Calculated properties

| formula | space group | functional | maximum magnetic moment on an individual atom [Bohr magnetons] | saturation magnetic polarisation J_s [T] |
|---|---|---|---|---|
| Al2TiS4 | P-4m2 | HSE06+D3 | 1.13 | 0.00 |